Simulation summary

formula, symmetry, case, method, remark, electron effective mass [m0]
Ge4HfN8Si, C2/m, "uniaxial strain ∥ [001]: -2.25%, transverse dimensions constant", PBE, -, 0.26
berlinite (AlPO4), P3121, -, r2SCAN, -, 0.51
BaSrZrTiO6, F-43m, -, r2SCAN, -, 0.63
Ge2MgO5, Cmcm, P = 5 GPa, BLYP, -, 0.31
BiNaO2, C2/c, -1.5% uniaxial strain parallel to [001], PBE+D4, -, 0.36
α-BeO4S, -, -, PBEsol, -, 0.61
HgMgTe3Zn, Imm2, biaxially strained by +1% in the (001) plane, SCAN, -, 0.08
C5GeSi4, R3m, -, mBJ, -, 0.40
AlO3Y, P3m1, -, PBEsol, -, 0.38
GeN4Si2, Pm, biaxially strained by -3% in the (100) plane, GFN1-xTB (tight binding), -, 0.80
B2AlAs3, Imm2, -, r2SCAN, -, 0.35
BMgO3Rb, P63/mmc, -, PBEsol, -, 0.41
Br2F2PbSn, P4mm, -, PBEsol, -, 0.41
MoO6W, Pm, biaxially strained by +2.4% in the (001) plane, rev-vdW-DF2, doubtful, 1.08
Bi7Cs3Se12, Cm, +2% uniaxial strain parallel to [100], r2SCAN, -, 0.23
N2NbTa, Imm2, -, PBEsol, -, 0.45
BaHf2O6Sr, Pmm2, biaxially strained by +3% in the (100) plane, PBEsol, -, 0.57
NaCl-type BrRb, -, -, r2SCAN, -, 0.39
InO7ScSi2, C2, -, PBE, -, 0.53
Mg4Pb4S7Se, Cm, biaxially strained by +0.5% in the (100) plane, WC, -, 0.58
Ge3Si5, Cm, +0.75% uniaxial strain parallel to [100], PBEsol, -, 0.26
AlAs4Ga3, Amm2, P = 1.5 GPa, GLLB-SC, -, 0.07
CdZnS2, P3m1, +3% uniaxial strain along [11-20], PBEsol, -, 0.13
MgSnZn2O4, Cm, +3% uniaxial strain along [001], LDA, -, 0.22
AsBrPbSr, Pmm2, P = 1.5 GPa, PBE+D3, doubtful: it relaxed to a cell whose proportions differ from the given one's by over 8%, 0.83
Al2GaO6Sc, R3, -, PBEsol, -, 0.42
Ag4CsI6Rb, Amm2, -1.2% uniaxial strain parallel to [010], PBEsol, -, 0.25
GeHfN8Si4, F-43m, -, GLLB-SC, -, 0.30
CdMgO4Zn2, Pm, -, WC, -, 0.16
InGa5N6, P3m1, +1.5% biaxial strain in the (0001) plane, PBEsol, -, 0.12
AlGaLa2O6, R-3, at the lattice parameters of In2GaAlO6, r2SCAN+rVV10, -, 0.74
Al2AsP, R3m, -, PBE, -, 0.33